Relaxed structures from a DFT study of ZrCp(NMe2)3 adsorbed on Ru(0001), with a full layer of H in fcc hollows

They can include metastable forms and reference structures, such as a clean host or a free molecule. Learned potentials proposed many of the starting structures, and made any amorphous part.

A slab (C11H39N3Ru64Zr), relaxed in r2SCAN+rVV10 with the first 32 atoms held:
118
Lattice="10.788 0 0 -5.394 9.3427 0 0 0 31" pbc="T T F"
Ru 0 1.557 5
Ru 2.697 1.557 5
Ru 5.394 1.557 5
Ru 8.091 1.557 5
Ru -1.349 3.893 5
Ru 1.349 3.893 5
Ru 4.045 3.893 5
Ru 6.743 3.893 5
Ru -2.697 6.229 5
Ru 0 6.229 5
Ru 2.697 6.229 5
Ru 5.394 6.229 5
Ru -4.045 8.564 5
Ru -1.349 8.564 5
Ru 1.349 8.564 5
Ru 4.045 8.564 5
Ru 1.349 0.779 7.126
Ru 4.045 0.779 7.126
Ru 6.743 0.779 7.126
Ru 9.44 0.779 7.126
Ru 0 3.114 7.126
Ru 2.697 3.114 7.126
Ru 5.394 3.114 7.126
Ru 8.091 3.114 7.126
Ru -1.349 5.45 7.126
Ru 1.349 5.45 7.126
Ru 4.045 5.45 7.126
Ru 6.743 5.45 7.126
Ru -2.697 7.786 7.126
Ru 0 7.786 7.126
Ru 2.697 7.786 7.126
Ru 5.394 7.786 7.126
Ru 0.005 1.555 9.23
Ru 2.702 1.555 9.232
Ru 5.4 1.554 9.233
Ru 8.096 1.554 9.234
Ru -1.343 3.891 9.235
Ru 1.354 3.89 9.232
Ru 4.05 3.89 9.23
Ru 6.749 3.889 9.233
Ru -2.691 6.226 9.231
Ru 0.005 6.226 9.232
Ru 2.702 6.226 9.232
Ru 5.398 6.226 9.231
Ru -4.041 8.562 9.229
Ru -1.343 8.561 9.231
Ru 1.353 8.56 9.235
Ru 4.05 8.562 9.23
Ru 1.353 0.775 11.335
Ru 4.055 0.775 11.336
Ru 6.749 0.776 11.339
Ru 9.45 0.773 11.336
Ru 0.01 3.11 11.337
Ru 2.705 3.111 11.337
Ru 5.403 3.109 11.338
Ru 8.097 3.11 11.339
Ru -1.341 5.447 11.344
Ru 1.356 5.445 11.337
Ru 4.052 5.445 11.337
Ru 6.75 5.444 11.336
Ru -2.687 7.78 11.333
Ru 0.006 7.781 11.344
Ru 2.706 7.779 11.337
Ru 5.399 7.784 11.335
H -1.335 2.315 12.361
H 1.372 2.321 12.371
H 4.057 2.326 12.376
H 6.745 2.333 12.376
H -2.69 4.684 12.364
H 0.008 4.68 12.366
H 2.704 4.668 12.38
H 5.408 4.666 12.376
H -4.04 7.003 12.355
H -1.348 7.007 12.38
H 1.344 6.997 12.366
H 4.07 6.995 12.371
H -5.384 9.337 12.379
H -2.69 9.34 12.355
H -0.007 9.331 12.365
H 2.722 9.341 12.362
H 6.823 0.257 14.235
H 0.112 3.337 14.229
H 8.53 3.288 14.229
H 2.558 7.511 14.244
H -3.641 6.782 14.528
H -2.289 9.09 14.528
H 5.29 0.469 15.087
C 8.491 3.911 15.137
H 7.591 4.522 15.076
C 0.871 9.329 15.146
C 0.066 3.87 15.191
C 2.069 7.293 15.207
H 0.992 4.443 15.289
N -1.107 4.721 15.268
H 2.025 6.205 15.309
N 0.752 7.896 15.281
C -3.196 7.253 15.392
C -2.483 8.472 15.392
H 6.822 0.424 15.991
H 0.063 3.106 15.984
H 8.385 3.213 15.985
Zr -0.778 6.657 16.006
H 2.733 7.674 15.999
C -3.202 6.75 16.716
C -2.048 8.724 16.716
H 3.93 0.229 17.045
H 7.134 5.825 17.044
C -2.498 7.662 17.536
N 0.183 6.08 17.745
H -0.862 4.269 17.931
H 1.271 7.862 17.958
C -0.256 4.949 18.533
C 0.958 7 18.549
H -2.321 7.559 18.596
H 0.6 4.38 18.927
H 1.862 6.517 18.948
H -0.859 5.261 19.403
H 0.387 7.371 19.417
